Simulation summary

breaking of the Si-N bond of the SiN_x model cluster SiF3-N(SiH3)2 by the H3PO4/H3O⁺ pair in water, associative reaction path, 1 M etchant as a preformed complex, 3 added explicit waters; r2SCAN-D4/SMD//B3LYP-D4 (remark: this method missed its lab check); relative Gibbs energy of the pre-reactive complex (25 °C, separated reactants as zero) 37.4 kJ mol⁻¹; activation free energy from the separated reactants to the first transition state (Si–O bond formation) at 25 °C 43.0 kJ mol⁻¹; ΔG of the first intermediate (adduct) vs. separated reactants at 25 °C 31.0 kJ mol⁻¹; Gibbs free energy of the second transition state (H transfer) relative to the separated reactants at 25 °C 38.3 kJ mol⁻¹; G_rel of intermediate 2 (adduct, 25 °C, reference: reactants at infinite separation) 21.6 kJ mol⁻¹; free energy of the third transition state (Si-N bond breaking) with respect to the isolated reactants at 25 °C 34.2 kJ mol⁻¹
HF attack on a Sc(OH)F(H2O)-OSc(OH)2(H2O) cluster representing Sc2O3 with Sc–O bond rupture in aqueous medium, pathway with the entering group first bound to the metal, at 1 M etchant with 3 more explicit waters; ωB97M-V/SMD//B3LYP-D4 (remark: this method missed its lab check; includes the metal's uptake of water; the metal may hold too few waters; forms with a further bridge, which can be much lower, were left out); relative Gibbs energy of the pre-reactive complex (25 °C, separated reactants as zero) -96.6 kJ mol⁻¹; activation free energy from the separated reactants to the first transition state (Sc–F bond formation) at 25 °C -78.3 kJ mol⁻¹; intermediate free energy referenced to the free reactants (bond not yet broken, entering group other than water bonded to the metal, 25 °C) -140.0 kJ mol⁻¹; ΔG of TS2 vs. separated reactants (Sc–O cleavage, 25 °C) -89.6 kJ mol⁻¹; Gibbs free energy change from the separated reactants to the product complex at 25 °C -105.8 kJ mol⁻¹
aqueous Si(CH3)(NH2)2-NHSiH3 + H3PO4 + H3O⁺ reaction (Si–N cleavage, SiCN cluster model), associative reaction path, 1 M etchant as a preformed complex, 3 added explicit waters; LC-ωPBE-D3(BJ)/SMD//B3LYP-D4 (remark: this method missed its lab check); relative Gibbs energy of the pre-reactive complex (25 °C, separated reactants as zero) -45.2 kJ mol⁻¹; activation free energy from the separated reactants to the first transition state (Si–O bond formation) at 25 °C -28.0 kJ mol⁻¹; ΔG of the first intermediate (adduct) vs. separated reactants at 25 °C -98.7 kJ mol⁻¹; Gibbs free energy of the second transition state (H transfer) relative to the separated reactants at 25 °C -62.9 kJ mol⁻¹; G_rel of intermediate 2 (adduct, 25 °C, reference: reactants at infinite separation) -77.0 kJ mol⁻¹; free energy of the third transition state (Si-N bond breaking) with respect to the isolated reactants at 25 °C -51.8 kJ mol⁻¹
wet-etch step in which water, helped by H3PO4, breaks the Si-Si bond of Si(OH)2-Si on an edge of a ten-atom silicon cluster terminated by H (cluster model of the (100) Si face), 3 added explicit waters, c(etchant) = 1 mol/L, along the associative path; LC-ωPBE-D3(BJ)/SMD//B3LYP-D4 (remark: this method missed its lab check); relative Gibbs energy of the pre-reactive complex (25 °C, separated reactants as zero) 14.7 kJ mol⁻¹; activation free energy from the separated reactants to the first transition state (Si–O bond formation) at 25 °C 71.6 kJ mol⁻¹; ΔG of the first intermediate (adduct) vs. separated reactants at 25 °C 68.1 kJ mol⁻¹; G_rel(TS2) for Si-Si scission and H transfer (T = 25 °C, isolated reactants = 0) 99.0 kJ mol⁻¹; ΔG(separated reactants → Int2) at 25 °C, with the bond cleaved and a new substituent on the central atom 92.6 kJ mol⁻¹; relative Gibbs energy of the third transition state (hydrogen transfer, 25 °C, separated reactants = 0) 87.3 kJ mol⁻¹
the aqueous cleavage of the Ta-O bond of TaO(OH)2-OTaO(OH)2 (a cluster model of Ta2O5) by H2PO4⁻, 3 further explicit waters, etchant at 1 mol/L, a path on which the metal first binds the new group; ωB97M-V/SMD//B3LYP-D4 (remark: this method missed its lab check; includes the metal's uptake of water; the metal may hold too few waters; forms with a further bridge, which can be much lower, were left out); relative Gibbs energy of the pre-reactive complex (25 °C, separated reactants as zero) -82.7 kJ mol⁻¹; activation free energy from the separated reactants to the first transition state (Ta–O bond formation) at 25 °C -68.3 kJ mol⁻¹; Gibbs free energy of the first intermediate (bond intact, new non-water ligand on the metal) relative to the separated reactants at 25 °C -119.7 kJ mol⁻¹; Gibbs free energy of the second transition state (H transfer) relative to the separated reactants at 25 °C -96.9 kJ mol⁻¹; Gibbs energy of the 2nd intermediate with respect to the infinitely separated reactants at 25 °C (bond retained, new group other than water coordinated to the metal) -102.7 kJ mol⁻¹; free energy of the third transition state (Ta-O bond breaking) with respect to the isolated reactants at 25 °C -66.3 kJ mol⁻¹
the aqueous cleavage of the Si-Ge bond of SiH2(GeH3)-GeH3 (a cluster model of SiGe) by OH⁻, 6 further explicit waters, etchant at 1 mol/L, associative path; ωB97M-V/C-PCM//B3LYP-D4 (remark: this method missed its lab check); relative Gibbs energy of the pre-reactive complex (25 °C, separated reactants as zero) 44.4 kJ mol⁻¹; activation free energy from the separated reactants to the first transition state (Si–O bond formation) at 25 °C 49.0 kJ mol⁻¹; ΔG of the first intermediate (adduct) vs. separated reactants at 25 °C 19.2 kJ mol⁻¹; ΔG of TS2 vs. separated reactants (Si–Ge cleavage, 25 °C) 49.4 kJ mol⁻¹; ΔG(separated reactants → Int2) at 25 °C, with the bond cleaved and a new substituent on the central atom 9.9 kJ mol⁻¹; relative Gibbs energy of the third transition state (hydrogen transfer, 25 °C, separated reactants = 0) 19.2 kJ mol⁻¹
the aqueous cleavage of the Zr-O bond of Zr(OH)3-OZr(OH)3 (a cluster model of ZrO2) by F⁻, 3 further explicit waters, etchant at 1 mol/L, a path on which the metal first binds the new group; r2SCAN-D4/SMD//B3LYP-D4 (remark: this method missed its lab check; includes the metal's uptake of water; the metal may hold too few waters; forms with a further bridge, which can be much lower, were left out); relative Gibbs energy of the pre-reactive complex (25 °C, separated reactants as zero) -42.3 kJ mol⁻¹; activation free energy from the separated reactants to the first transition state (Zr–F bond formation) at 25 °C -27.2 kJ mol⁻¹; intermediate free energy referenced to the free reactants (bond not yet broken, entering group other than water bonded to the metal, 25 °C) -97.8 kJ mol⁻¹; ΔG of TS2 vs. separated reactants (Zr–O cleavage, 25 °C) -51.4 kJ mol⁻¹
HF2⁻-induced rupture of the Si–Si bond in the model SiGe cluster Si(OH)3-Si(SiH3)2GeH3 in water, 3 added explicit waters, c(etchant) = 1 mol/L, along the associative path; r2SCAN-D4/SMD//B3LYP-D4 (remark: this method missed its lab check); relative Gibbs energy of the pre-reactive complex (25 °C, separated reactants as zero) -3.0 kJ mol⁻¹; Gibbs free energy of the first transition state (Si-F bond formation and H transfer) relative to the separated reactants at 25 °C 33.3 kJ mol⁻¹; ΔG of the first intermediate (adduct) vs. separated reactants at 25 °C 19.3 kJ mol⁻¹; ΔG(separated reactants → TS2) for Si–Si bond cleavage at 25 °C 22.9 kJ mol⁻¹; ΔG(separated reactants → Int2) at 25 °C, with the bond cleaved and a new substituent on the central atom -7.6 kJ mol⁻¹; relative Gibbs energy of the third transition state (hydrogen transfer, 25 °C, separated reactants = 0) -4.7 kJ mol⁻¹
aqueous cleavage of the Si-H bond of Si(OSiH3)2(SiH3)-H (a cluster model of silicon's native oxide) by acid hydrolysis with H3O⁺, 3 extra explicit H2O, [etchant] = 1 M, direct route, no adduct; PBE0-D3(BJ)/SMD//B3LYP-D4 (remark: this method missed its lab check; probably too high, as the hydronium must stay beside the bond); relative Gibbs energy of the pre-reactive complex (25 °C, separated reactants as zero) 38.8 kJ mol⁻¹; ΔGTS relative to the free reactants at 25 °C (Si–O formed, Si–H broken, 3 H transferred) 115.3 kJ mol⁻¹; Gibbs free energy change from the separated reactants to the product complex at 25 °C -39.4 kJ mol⁻¹
cleavage by F⁻ with NH4⁺ of the Si–O bond of Si(NH2)2(OH)–OSiH3, a silicon oxynitride cluster, in aqueous medium, associative reaction path, 1 M etchant as a preformed complex, 3 added explicit waters; ωB97M-V/C-PCM//B3LYP-D4 (remark: this method missed its lab check); relative Gibbs energy of the pre-reactive complex (25 °C, separated reactants as zero) 17.2 kJ mol⁻¹; Gibbs free energy of the first transition state (Si-O bond formation and H transfer) relative to the separated reactants at 25 °C 60.6 kJ mol⁻¹; ΔG of the first intermediate (adduct) vs. separated reactants at 25 °C 0.8 kJ mol⁻¹; Gibbs free energy of the second transition state (H transfer) relative to the separated reactants at 25 °C 37.7 kJ mol⁻¹; G_rel of intermediate 2 (adduct, 25 °C, reference: reactants at infinite separation) -3.0 kJ mol⁻¹; G(TS3, Si-F forming) − G(separated reactants) at 25 °C 30.7 kJ mol⁻¹
aqueous-phase reaction of F⁻ with SiH(SiH3)2-SiH3 (Si cluster model) that breaks the Si-Si bond, 3 added explicit waters, c(etchant) = 1 mol/L, along the associative path; ωB97M-V/SMD//B3LYP-D4 (remark: this method missed its lab check); relative Gibbs energy of the pre-reactive complex (25 °C, separated reactants as zero) 28.9 kJ mol⁻¹; ΔG of the first intermediate (adduct) vs. separated reactants at 25 °C 57.6 kJ mol⁻¹; ΔG(separated reactants → Int2) at 25 °C, with the bond cleaved and a new substituent on the central atom 105.3 kJ mol⁻¹; TS3 free energy relative to the reactants at infinite separation (Si-O bond-forming step with H transfer, T = 25 °C) 109.8 kJ mol⁻¹; Gibbs free energy change from the separated reactants to the product complex at 25 °C -15.6 kJ mol⁻¹
neutral aqueous hydrolysis of Si(SiH3)3-H (a molecular model of silicon) at the Si–H bond, extra explicit H2O: 4, medium: pure water, mechanism: associative; LC-ωPBE-D3(BJ)/SMD//B3LYP-D4 (remark: this method missed its lab check); relative Gibbs energy of the pre-reactive complex (25 °C, separated reactants as zero) 24.8 kJ mol⁻¹; Gibbs free energy of the first transition state (Si-O bond formation and 2 H transfers) relative to the separated reactants at 25 °C 124.7 kJ mol⁻¹; relative Gibbs energy of the intermediate adduct (25 °C, separated reactants taken as zero) 127.3 kJ mol⁻¹; G_TS2 − ΣG(isolated reactants) at 25 °C (cleavage of the Si–H bond accompanied by 2 H transfers) 127.3 kJ mol⁻¹; Gibbs free energy change from the separated reactants to the product complex at 25 °C -13.1 kJ mol⁻¹